Formula & Theory & Remark & Result \\
\hline
amorphous As24Ga6S70 & r2SCAN+D3 & a learned potential made the glass & formation energy -0.104 eV/atom \\
amorphous Se0.67As0.33 & r2SCAN with HSE06's shift & a learned potential made the glass; this method failed a lab check: Tauc gap, between like materials & calculated Tauc gap 1.63 eV \\
amorphous Ti0.48Ta0.25Ge0.2Nb0.07O2.16 & r2SCAN with HSE06's shift & a learned potential made the glass & calculated Tauc gap 4.40 eV; refractive index at 633 nm 2.152 \\
amorphous zirconium hafnium oxynitride (Zr0.6Hf0.4O1.405N0.396) & r2SCAN+rVV10 & a learned potential made the glass & density 7.331 g/cm³; Young's modulus 164 GPa; mean coordination of the cations 6.30; mean bond length 2.140 Å; formation energy -3.22 eV/atom \\
amorphous Ge0.79Zn0.11Ba0.1Ox & r²SCAN & a learned potential made the glass & static dielectric constant 7.68 \\
amorphous Ta73Hf19La8 oxide & r2SCAN with HSE06's shift & a learned potential made the glass & calculated Tauc gap 4.84 eV; refractive index at 633 nm 2.071 \\
amorphous Te0.459Si0.17S0.161As0.11Sb0.1 & HSE & a learned potential made the glass & calculated gap without tail states 1.75 eV \\
amorphous Hf0.66Zr0.19Lu0.15O1.93 & r2SCAN with HSE06's shift & a learned potential made the glass & calculated Tauc gap 5.30 eV; refractive index at 633 nm 2.112 \\
amorphous B0.38Zn0.29Al0.24Zr0.09O1.4 & r²SCAN & a learned potential made the glass & static dielectric constant 9.28 \\
amorphous Si0.73Ge0.22Zn0.05O1.95 & r2SCAN with HSE06's shift & a learned potential made the glass & calculated Tauc gap 5.92 eV; refractive index at 633 nm 1.530 \\
amorphous In0.73Si0.21Ga0.06O1.6 & r2SCAN+rVV10 & a learned potential made the glass & density 5.847 g/cm³; Young's modulus 97.0 GPa; mean coordination of the cations 5.21; mean bond length 2.057 Å; formation energy -2.07 eV/atom \\
amorphous Ta0.94Ti0.06Ox & r2SCAN+rVV10 & a learned potential made the glass & density 7.280 g/cm³; Young's modulus 88.0 GPa; mean coordination of the cations 5.64; mean bond length 1.956 Å; formation energy -3.03 eV/atom \\
amorphous In0.74Sn0.15Si0.11O1.63 & r2SCAN+rVV10 & a learned potential made the glass & density 6.414 g/cm³; Young's modulus 105 GPa; mean coordination of the cations 5.49; mean bond length 2.103 Å; formation energy -1.93 eV/atom \\
amorphous Ti0.37Zr0.27B0.2Si0.16 & r²SCAN & a learned potential made the glass & density 5.109 g/cm³; mean coordination 11.4; mean bond length 2.814 Å; formation energy -0.399 eV/atom \\
amorphous Ta63Si24La13 oxide & r²SCAN & a learned potential made the glass & static dielectric constant 14.8 \\
amorphous SiNH (atomic ratio Si:N:H = 67:19:14, 2.244 g/cm3) & r2SCAN with HSE06's shift & a learned potential made the glass; this method failed a lab check: refractive index & refractive index at 633 nm 3.344 \\